Calculated properties

r2SCAN gives TbNi4P2 (P4_2/mnm) a lowest principal value of ρe-ph at 300 K from the r2SCAN functional of 39.55 uOhm cm.

r2SCAN predicts that Sc2H2S (P6_3/mmc) has a lowest principal value of ρe-ph at 300 K from the r2SCAN functional of 25.66 uOhm cm, a resistivity anisotropy ρ_max/ρ_min (r2SCAN) of 1.26, a r2SCAN electron-phonon resistivity at 77 K in the Ziman approximation of 2.35 uOhm cm, a temperature coefficient of the phonon-limited resistivity at 300 K in r2SCAN of 0.415 % per K, a Drude momentum relaxation time at T = 300 K calculated with r²SCAN of 24.7 fs and a Drude plasma frequency calculated with r2SCAN of 2.68 eV.

r2SCAN predicts that Zr3Sn (Pm-3m) has a lowest principal value of ρe-ph at 300 K from the r2SCAN functional of 60.44 uOhm cm, a resistivity anisotropy ρ_max/ρ_min (r2SCAN) of 1.00, a r2SCAN electron-phonon resistivity at 77 K in the Ziman approximation of 12.10 uOhm cm, a temperature coefficient of the phonon-limited resistivity at 300 K in r2SCAN of 0.347 % per K, a Drude momentum relaxation time at T = 300 K calculated with r²SCAN of 4.8 fs and a Drude plasma frequency calculated with r2SCAN of 4.10 eV.

r2SCAN gives Ni3PdSi4 (P2_1/m) a lowest principal value of ρe-ph at 300 K from the r2SCAN functional of 12.20 uOhm cm.

r2SCAN predicts that ScZr2N3 (P6_3mc) has a lowest principal value of ρe-ph at 300 K from the r2SCAN functional of 23.81 uOhm cm, a resistivity anisotropy ρ_max/ρ_min (r2SCAN) of 1.49, a r2SCAN electron-phonon resistivity at 77 K in the Ziman approximation of 1.66 uOhm cm, a phonon-limited TCR at 300 K of 0.486 % per K, a Drude momentum relaxation time at T = 300 K calculated with r²SCAN of 23.3 fs and a Drude plasma frequency calculated with r2SCAN of 2.63 eV.

r2SCAN predicts that AlB2-type VB2 (P6/mmm) has a lowest principal value of ρe-ph at 300 K from the r2SCAN functional of 6.42 uOhm cm, a resistivity anisotropy ρ_max/ρ_min (r2SCAN) of 1.43, a r2SCAN electron-phonon resistivity at 77 K in the Ziman approximation of 0.31 uOhm cm, a phonon-limited TCR at 300 K of 0.494 % per K, a Drude momentum relaxation time at T = 300 K calculated with r²SCAN of 16.0 fs and a Drude plasma frequency calculated with r2SCAN of 6.16 eV.

r2SCAN gives NiPd2GaTe2 (P6_3/mmc) a lowest principal value of ρe-ph at 300 K from the r2SCAN functional of 22.72 uOhm cm, a resistivity anisotropy ρ_max/ρ_min (r2SCAN) of 6.88, a r2SCAN electron-phonon resistivity at 77 K in the Ziman approximation of 6.18 uOhm cm, a temperature coefficient of the phonon-limited resistivity at 300 K in r2SCAN of 0.349 % per K, a Drude momentum relaxation time at T = 300 K calculated with r²SCAN of 9.3 fs and a Drude plasma frequency calculated with r2SCAN of 4.07 eV.

r2SCAN gives LaPd2PtB (P4mm) a lowest principal value of ρe-ph at 300 K from the r2SCAN functional of 10.77 uOhm cm, a resistivity anisotropy ρ_max/ρ_min (r2SCAN) of 1.42, a r2SCAN electron-phonon resistivity at 77 K in the Ziman approximation of 2.33 uOhm cm, a temperature coefficient of the phonon-limited resistivity at 300 K in r2SCAN of 0.377 % per K, a Drude relaxation time at 300 K of 25.6 fs and a Drude plasma frequency calculated with r2SCAN of 3.77 eV.

r2SCAN gives Ti8C7 (Fm-3m) a lowest principal value of ρe-ph at 300 K from the r2SCAN functional of 26.97 uOhm cm, a resistivity anisotropy ρ_max/ρ_min (r2SCAN) of 1.00, a resistivity due to phonon scattering at 77 K, calculated with Ziman's formula of 0.89 uOhm cm, a temperature coefficient of the phonon-limited resistivity at 300 K in r2SCAN of 0.550 % per K, a Drude momentum relaxation time at T = 300 K calculated with r²SCAN of 49.4 fs and a Drude plasma frequency calculated with r2SCAN of 1.92 eV.

r2SCAN predicts that Li6Al2Si (P-3m1) has a lowest principal value of ρe-ph at 300 K from the r2SCAN functional of 16.90 uOhm cm, a resistivity anisotropy ρ_max/ρ_min (r2SCAN) of 3.86, a r2SCAN electron-phonon resistivity at 77 K in the Ziman approximation of 2.46 uOhm cm, a temperature coefficient of the phonon-limited resistivity at 300 K in r2SCAN of 0.401 % per K, a Drude momentum relaxation time at T = 300 K calculated with r²SCAN of 13.7 fs and a Drude plasma frequency calculated with r2SCAN of 3.99 eV.

r2SCAN predicts that ZrNb2C3 (P-3m1) has a lowest principal value of ρe-ph at 300 K from the r2SCAN functional of 40.74 uOhm cm, a resistivity anisotropy ρ_max/ρ_min (r2SCAN) of 1.21, a r2SCAN electron-phonon resistivity at 77 K in the Ziman approximation of 5.49 uOhm cm, a temperature coefficient of the phonon-limited resistivity at 300 K in r2SCAN of 0.409 % per K, a Drude momentum relaxation time at T = 300 K calculated with r²SCAN of 5.1 fs and a Drude plasma frequency calculated with r2SCAN of 4.70 eV.